1. NbPt6Cu5 (Cmmm): r²SCAN C_abs/V of a small sphere in water (400–700 nm) 11 μm²/μm³, C_abs/V of a small sphere in water (700–1350 nm) 3.9 μm²/μm³
2. U2O3Br4 (#12): r2SCAN+rVV10 number of 4p electrons per bromine atom in filled states 5.2, DOS-weighted average of E − E_VBM over occupied Br 4p states -1.82 eV